Calculated properties

Q: What does optB88-vdW on rev-vdW-DF2 geometries give for an ordered monolayer of the thiol C11H24S (R-SH → RS* + ½ H2, R = undecyl) on bare (100) surface of TiN (3.2 molecules per nm², 2 per cell) (remark: not checked against measurements)?
A: The average reaction energy per adsorbate (uncoated surface and gas as reference, negative = favourable) is -2.43 eV.

Q: What does r2SCAN + T-matrix and Boltzmann transport give for Fᵢ in monoclinic Ga₂O₃ (charge -1, no free-carrier scattering, 1e20 defects/cm³, averaged over directions) (remark: this method missed its lab check on dopants that give free carriers; the defect's scattering is probably a little low)?
A: The κph at T = 200 K is 25.3 W/(m·K), the κph at T = 400 K is 12.0 W/(m·K) and the κph at T = 600 K is 8.03 W/(m·K).

Q: What does ωB97X-D3(BJ) give for the transition state of the gas-phase reaction MoO2Br2 + Si(OH)(OSiH3)3 → MoO2(OH)Br + SiBr(OSiH3)3 (singlet path; second reactant: a molecular model of a lone silanol; surface modeled: silica)?
A: The forming Si–Br bond length is 2.30 Å and the Mayer bond order (MBO) of the Si–Br bond being formed is 0.82.

Task: estimate the harmonic transition-state theory on RPBE//rev-vdW-DF2 result for the TaF₅ + AlCl₃ → AlCl₃F + TaF₄ reaction with all species adsorbed on Al-terminated Al₃Ta(110).
Answer: log10 of the forward rate constant in s⁻¹ at 200 °C, per site at unit coverages 8.9, log10 of the forward rate constant in s⁻¹ at 300 °C, per site at unit coverages 9.5, log10 of the forward rate constant in s⁻¹ at 400 °C, per site at unit coverages 10.0 and log10 of the backward rate constant in site⁻¹ s⁻¹ at 300 °C and unit coverages 6.9

Q: What does DD-PBE0 on HSE06 geometries give for C(Si)–Ge(Si) in alpha-quartz O₂Si (charge +1, spin 1/2, about C1 symmetry, nucleus: Si with 4 O at 1.60 to 1.66 Å, 1.66 Å from the atom with the most spin) (remark: the isotropic part lacks core polarization)?
A: The A_iso(²⁹Si) is 40.7 MHz and the axial component b of the ²⁹Si hyperfine tensor (A∥ = a + 2b) is -0.78 MHz.

Q: What does B3LYP-D4/C-PCM with no outer waters give for the neutral complex [VCl₂(OH)(H₂O)₃] in water (octahedral, triplet)?
A: The highest vibrational wavenumber in the harmonic approximation is 3819 cm⁻¹.

Task: estimate the r²SCAN result for the Σ9 (114)[1-10] STGB in fcc Ag (remark: not checked against measurements).
Answer: bulk work of separation W_sep for the same planes as the GB 2.15 J/m^2

Q: What does LDA give for a parallel WSe₂ bilayer whose stacking order changes from AbA BcB to AbA CaC as one layer slides over the other (at -4% biaxial strain, sites lettered from the bottom, anions in capitals) (remark: not checked against measurements)?
A: The shear-type domain boundary energy (Frenkel-Kontorova) is 1.117 eV/nm, the tensile domain-wall energy per unit length in the FK model is 1.731 eV/nm and the width of a tensile stacking boundary according to the Frenkel-Kontorova model is 7.28 nm.

Q: What does r²SCAN give for an O atom (bonded to 1 In, 1 Ga and 1 Zn at 1.84 to 2.22 Å) in amorphous In-Ga-Zn oxide (In:Ga:Zn = 1:3:2) (defect-free, quenched sample 3) (remark: such values missed their lab check; a learned potential made the glass)?
A: The oxygen-17 quadrupolar coupling C_Q is 4.95 MHz and the asymmetry parameter of the nuclear quadrupole interaction is 0.52.

Task: estimate the r2SCAN on r2SCAN+rVV10 geometries result for a Si atom (in SiH3; bonded to 3 H, and to O of the surface) of reacted Si2H6 (split into SiH3 (on O) and SiH3 (on Hf)) on bare monoclinic HfO2(-111) (coverage 0.76 per nm²) (remark: other products may be lower).
Answer: net Bader charge of the silicon atom in the ground state 2.78 e, final-state Bader charge of Si, including the core-hole charge 2.16 e and increase in the adsorbate's Bader electron population with the core hole (an overestimate of the charge transfer) 0.32

Q: What does r2SCAN-D4//ωB97X-D3(BJ) give for the process WF₃(OH)(g) + e⁻ → WF₂(OH)(g) + F⁺(g) + 2e⁻ (remark: not checked against measurements; a ground state's spin is unsure)?
A: The 0 K thermochemical limit for the reaction is 23.13 eV.

Q: What does r²SCAN give for Hf₀.₅Zr₀.₅O₂ with the monoclinic P21/c structure and 6.25% cationic substitution by Ge (clamped to the polar phase's (111) plane at +2% biaxial strain, in its own lowest orientation, one quasi-random Hf15Zr15Ge2O64 cell) (remark: not checked against measurements)?
A: The calculated bandgap energy (counting any defect levels) is 4.14 eV.

Task: estimate the optB88-vdW//rev-vdW-DF2 result for IrF₄_ads on iridium (111) (remark: the same calculation in rev-vdW-DF2 missed its lab check).
Answer: E_ads (negative if bound) -2.75 eV and formation energy referenced to solid Ir and gas-phase HF and H₂ 1.69 eV

Q: What does LDA give for Ti-doped polar orthorhombic ZrO₂ (Pca2₁) with Ti on 25% of cation sites (stress-free, one quasi-random Zr24Ti8O64 cell, single domain, axis 1 the long one and 3 along the polarization as counted from fluorite) (remark: not checked against measurements)?
A: The elastic tensor component C11 is 331 GPa, the elastic tensor component C22 is 376 GPa, the elastic tensor component C33 is 362 GPa, the elastic tensor component C23 is 119 GPa, the elastic tensor component C13 is 92 GPa and the elastic tensor component C12 is 126 GPa.

Q: What does r2SCAN+rVV10 give for the etch step (*Ge)2GeF2 + HF(g) + H2O(g) → (*Ge)GeF3 + *GeH + H2O(g) (HF breaking the Ge-Ge back bond, with H2O as the proton's relay; once the site has reacted with 1 HF) on Si₀.₅Ge₀.₅(100) (2×1) reconstruction with one H on each atom of the dimers (1.22 nm² cell) (remark: not checked against measurements; one random arrangement of the alloy)?
A: The total co-adsorption energy of the two molecules in the initial state, negative for binding is -1.06 eV, the ΔE_rxn (separated reactants → separated products) is -0.13 eV, the reaction energy with products still adsorbed, relative to the separated reactants is -0.52 eV and the ΔE_des of the gaseous product is 0.39 eV.

Task: estimate the HSE06 on r2SCAN+rVV10 geometries result for (Ca, Zr)-codoped w-GaN with Ca on 8.33% and Zr on 8.33% of cation sites (stress-free, one quasi-random Ga40Ca4Zr4N48 cell, uniform polarization reversal through the layered hexagonal structure) (remark: not checked against measurements).
Answer: polarization switching barrier 345.5 meV per formula unit

Task: estimate the r2SCAN on HSE06 geometries result for Al(Ti) in rutile (O₂Ti) (charge 0, spin 1/2, about C1 symmetry, nucleus: O with 3 Ti at 1.95 to 1.96 Å, 2.73 Å from the atom with the most spin, mean of 2 alike).
Answer: ¹⁷O CQ 1.43 MHz and spin density integrated over the atom's Voronoi cell 0.026 electrons

Task: estimate the ωB97M-V//ωB97X-D3(BJ) result for TaH₂F⁺ formation from gaseous TaH₂F₂⁺ by neutral loss of F (remark: not checked against measurements).
Answer: fragmentation energy at 0 K 6.48 eV

Q: What does LAK on r2SCAN geometries give for a Zn atom (bonded to 4 O at 1.91 to 2.04 Å) in InGaZnO₄ in a low-density amorphous state at 5.24 g/cm³ (defect-free, quenched sample 7) (remark: such values missed their lab check; a learned potential made the glass)?
A: The ⁶⁷Zn C_Q is 21.3 MHz.

Task: estimate the r²SCAN result for near-interfacial V_O defect with one N atom added, a-Al₂O₃ on a-InGaZn₄O₇ (2.2 Å into the amorphous InGaZn4O7 from interface 1) (remark: one site in one model; a lower structure may be missing; includes a wider rearrangement of the stack; not checked against measurements).
Answer: binding energy with respect to atomic N (positive = exothermic binding), q = +2 → +2 3.06 eV and N binding energy with EF at the valence band edge of a-InGaZn₄O₇ (free-atom reference, positive = bound) 3.42 eV

Task: estimate the PBE0-D3(BJ)//ωB97X-D3(BJ) result for the gas-phase dissociation Zr(NCO)(OMe)3 → Zr(NCO)(OMe)2 + OCH3 (remark: not checked against measurements).
Answer: BDE(0 K) 4.72 eV

Q: What does r2SCAN on r2SCAN+rVV10 geometries give for the 180° domain wall on the (10-10) plane in wurtzite Al₀.₉₁₇Lu₀.₀₈₃N (the zigzag inversion boundary IDB*, one random arrangement of 216 sites) (remark: not checked against measurements)?
A: The domain wall formation energy (DWE) is 197 mJ/m² and the average Peierls-type barrier for one-step motion of a flat domain wall is 526 mJ/m².

Q: What does r²SCAN give for β-Ga₂O₃ (C2/m) with 4.17% Nb occupancy of the Ga sublattice (N_Nb = 1.6×10²¹ cm⁻³) (periodic array of neutral dopants, site beside 6 O, at the undoped r2SCAN lattice, site symmetry m, no spin-orbit coupling) (remark: not checked against measurements; dopant states pin the Fermi level, so the carrier count is an estimate)?
A: The mean energy of the third-lowest majority-spin Nb d level in the conduction band (above the valence band edge) is 4.50 eV, the bottom of the third-lowest majority-spin Nb d level in the conduction band (above the valence band edge) is 4.39 eV, the top of the third-lowest majority-spin Nb d level in the conduction band (above the valence band edge) is 4.53 eV, the filling of the third-lowest majority-spin Nb d level in the conduction band is 0.0 % and the share on Nb of the third-lowest majority-spin Nb d level in the conduction band is 75 %.

Task: estimate the rev-vdW-DF2 result for a layer of atomic H on the Si-terminated IrSi(011) surface (axes b < a < c, 10.2 H atoms/nm²) (remark: this method missed its lab check on pure metals).
Answer: mean adsorption energy per H atom (H taken from gaseous ½ H2, negative if exothermic) -0.51 eV